## 4H-carborundum (P6₃mc, #186), Ca incorporated on the C sublattice, polytype 4H, h site of the C sublattice, charge q = +2, relaxed geometry with off-site Ca, free-carrier scattering omitted, defect density 1e20/cm³
HSE06 (partly with r²SCAN force constants) + T-matrix and Boltzmann transport results
remark: the same calculation in r2SCAN missed its lab check on dopants that give free carriers; the defect's scattering is probably a little low; rough, as its electronic state depends on the k-points
mean phonon-defect scattering rate (2 THz): 1.2 ns⁻¹
mean phonon-defect scattering rate (3 THz): 18 ns⁻¹
mean phonon-defect scattering rate (4 THz): 430 ns⁻¹
mean phonon-defect scattering rate (6 THz): 160 ns⁻¹
mean phonon-defect scattering rate (8 THz): 170 ns⁻¹
mean phonon-defect scattering rate (12 THz): 170 ns⁻¹

## IGZO (R3m, #160), B incorporated on the In sublattice, ordered structural model, 1×10²⁰ neutral defects per cm³, boron displaced from the lattice site on relaxation, like an interstitial with an adjacent vacancy
r²SCAN + T-matrix and Boltzmann transport results
remark: this method missed its lab check; the real, disordered material conducts heat much less well
mean phonon-defect scattering rate (1.5 THz): 11 ns⁻¹

## c-diindium trioxide, Be incorporated on the In sublattice, In site with C2 symmetry, +3 charge state, Be off-center, free-carrier scattering neglected, defect concentration 1×10²⁰ cm⁻³
r²SCAN + T-matrix and Boltzmann transport results
remark: this method missed its lab check on dopants that give free carriers; the defect's scattering is probably a little low
mean phonon-defect scattering rate (0.5 THz): 0.16 ns⁻¹
mean phonon-defect scattering rate (1 THz): 2.4 ns⁻¹
mean phonon-defect scattering rate (1.5 THz): 12 ns⁻¹
mean phonon-defect scattering rate (2 THz): 45 ns⁻¹
mean phonon-defect scattering rate (3 THz): 130 ns⁻¹
mean phonon-defect scattering rate (4 THz): 130 ns⁻¹

## cubic BAs (F-43m), interstitial Cl, charge +1, no free-carrier scattering, 1e20 defects/cm³
r²SCAN + T-matrix and Boltzmann transport results
remark: this method missed its lab check on dopants that give free carriers; rough, as an atom is too loosely held to be harmonic
mean phonon-defect scattering rate (1.5 THz): 0.99 ns⁻¹
mean phonon-defect scattering rate (2 THz): 110 ns⁻¹
mean phonon-defect scattering rate (3 THz): 6.7 ns⁻¹
mean phonon-defect scattering rate (4 THz): 58 ns⁻¹
mean phonon-defect scattering rate (6 THz): 65 ns⁻¹
mean phonon-defect scattering rate (8 THz): 65 ns⁻¹

## ZnTe (F-43m), F on Te's site, charge +1, F relaxed off the site, no free-carrier scattering, 1e20 defects/cm³
PBEsol (partly with r²SCAN force constants) + T-matrix and Boltzmann transport results
remark: the same calculation in r2SCAN missed its lab check on dopants that give free carriers; the defect's scattering is probably a little low
mean phonon-defect scattering rate (0.5 THz): 0.93 ns⁻¹
mean phonon-defect scattering rate (1 THz): 33 ns⁻¹
mean phonon-defect scattering rate (1.5 THz): 65 ns⁻¹
mean phonon-defect scattering rate (2 THz): 79 ns⁻¹

## diamond cubic Si (Fd-3m), Sr on Si's site, charge +1, 1 unpaired electron, Sr relaxed off the site, no free-carrier scattering, 1e20 defects/cm³
HSE06 (partly with r²SCAN force constants) + T-matrix and Boltzmann transport results
remark: the same calculation in r2SCAN missed its lab check on dopants that give free carriers; leaves out scattering by the defect's spin or reorientation; rough, as its spin state depends on the k-points; rough, as an atom is too loosely held to be harmonic
mean phonon-defect scattering rate (1 THz): 4.1 ns⁻¹
mean phonon-defect scattering rate (1.5 THz): 260 ns⁻¹
mean phonon-defect scattering rate (2 THz): 90 ns⁻¹
mean phonon-defect scattering rate (3 THz): 84 ns⁻¹
mean phonon-defect scattering rate (4 THz): 200 ns⁻¹
mean phonon-defect scattering rate (6 THz): 190 ns⁻¹

## zinc monoselenide, selenium monovacancy (V_Se), defect charge +2, concentration 1e20 cm⁻³, carrier-phonon scattering not included
HSE06 (partly with r²SCAN force constants) + T-matrix and Boltzmann transport results
remark: the same calculation in r2SCAN missed its lab check on dopants that give free carriers; the defect's scattering is probably a little low; a lower structure may have been missed; this charge state may not be the stable one
mean phonon-defect scattering rate (0.5 THz): 0.44 ns⁻¹
mean phonon-defect scattering rate (1 THz): 10 ns⁻¹
mean phonon-defect scattering rate (1.5 THz): 77 ns⁻¹
mean phonon-defect scattering rate (2 THz): 95 ns⁻¹
mean phonon-defect scattering rate (3 THz): 110 ns⁻¹